DFT results

Task: estimate the rev-vdW-DF2 result for bilayer GaS (parallel, AbbA BccB → AbbA CaaC sliding) (compressed along the stacking direction at 1 GPa, stacking written bottom first, anions in caps) (remark: not checked against measurements).
Answer: FK-model line energy of a shear stacking boundary 0.860 eV/nm, FK-model line energy of a tensile stacking boundary 1.384 eV/nm and tensile domain wall width (Frenkel-Kontorova model) 5.52 nm